DFT results

* CoIrAl (F-43m), spins 120° spiral: PBEsol average nearest-neighbour interatomic distance 2.469 Å
* Co2Al3 (P-3m1), (11-20) plane strained biaxially by -2%: WC density of electronic states g(E) within roughly 0.2 eV on either side of the Fermi level 0.755 states/eV per atom
* ScMn2Sn2 (I4/mmm): MACE-MPA-0 (machine-learned potential) (remark: not the ground state) min. optical phonon freq. at Γ (imag. as negative) 29.40 1/cm
* Hf2TiBi (Cmcm): PBEsol lattice constant a 4.208 Å, lattice constant b 19.57 Å, cell length c 4.232 Å, calculated density 11.70 g/cm^3, average nearest-neighbour interatomic distance 2.908 Å